| compound | symmetry | system | functional | result |
|---|---|---|---|---|
| RbZnPO4 (rubidium zinc phosphate) | P21, no. 4 | (20-1) surface plane | r2SCAN | surface energy 0.53 J/m² |
| FeCu2Al4 | I4/mmm | - | r2SCAN | net magnetic moment 0.00 μB per atom |
| InGa3As4 | I-42m | (211) surface | r2SCAN | surface energy 0.79 J/m² |
| SrAuP | P63/mmc, no. 194 | (10-11) surface plane | r2SCAN | work function 2.44 eV |
| La2O | P4/mmm, no. 123 | (110) surface plane | r2SCAN | surface energy 0.69 J/m² |
| FeRh6Ga5 | Cmmm, no. 65 | - | r2SCAN | volume 13.5 Å³ per atom |
| Pr2Ni2Tl | Cmmm, no. 65 | - | r2SCAN | density 8.83 g/cm³; energy above competing phases -22 meV/atom; states at Fermi level 0.62 per eV per atom |
| Hf15SiO32 | Im-3m, no. 229 | - | r2SCAN | density 10.61 g/cm³; energy above competing phases 191 meV/atom |
| NbGe | P213, no. 198 | oxygen interstitial | r2SCAN | volume that one added O atom takes up 8.7 Å³; change of the cell's net moment with one O atom added 0.00 μB |
| Hf2Zr2O | P4/mmm | (001) surface | r2SCAN | surface energy 1.71 J/m² |
| BaIn2Bi | Cmcm, no. 63 | - | r2SCAN+rVV10 | volume 33.9 Å³ per atom |
| Zr3AlC | Cmcm, no. 63 | (010) surface plane, slab: large | learned potential, on a structure that it relaxed and DFT didn't | adsorption energy of CO by a learned potential, on a structure that it relaxed and DFT didn't -3.32 eV; adsorption energy of N2 by a learned potential, on a structure that it relaxed and DFT didn't -2.45 eV; adsorption energy of CO less that of N2 by a learned potential, on a structure that it relaxed and DFT didn't -0.87 eV |
| ZnInGaTe4 | I-4, no. 82 | neutral zinc vacancy | r2SCAN+rVV10 | change of the net moment by a vacancy 0.00 μB |
| BaAgSF | P4/nmm, no. 129 | - | r2SCAN+rVV10 | bulk modulus 62 GPa |
| Mg4ZnSe5 | R3m, no. 160 | - | r2SCAN | electronic permittivity by r2SCAN 4.64 |
| CdMn7O12 | Im-3, no. 204 | - | r2SCAN | volume 9.9 Å³ per atom |
| La2PtCu3 | Fmmm | - | r2SCAN | net magnetic moment 0.00 μB per atom |
| Sr16SnV7O32 | P-1 | - | r2SCAN+U | formation energy -2.97 eV per atom |
| Ti3Ga3C5 | P63/mmc, no. 194 | - | r2SCAN | shear modulus 141 GPa; Young's modulus 342 GPa |
| SrHf15Si16 | Cm, no. 8 | - | r2SCAN | shear modulus 91 GPa; Young's modulus 227 GPa |
| Cr3Rh7 | C2/m, no. 12 | - | r2SCAN | net magnetic moment 0.00 μB per atom |
| LiSc2O3 | Immm, no. 71 | - | r2SCAN+rVV10 | density 3.94 g/cm³; energy above competing phases 29 meV/atom; cohesive energy 6.35 eV/atom; states at Fermi level 0.25 per eV per atom |
| Tl24MgHg7Br40 | I-4m2 | (110) surface | r2SCAN | surface energy 0.13 J/m² |
| chalcopyrite copper aluminum disulfide | - | - | r2SCAN+rVV10 | surface energy of the lowest termination of (001) 0.971 J/m² |